Simulation summary

Within r2SCAN with spin–orbit coupling, WSb$_{2}$O$_{6}$ (P-1, #2) is found to have an intrinsic conductivity normalised by the relaxation time τ at 900 K of 0.00016 ×10¹⁸ per Ω m s.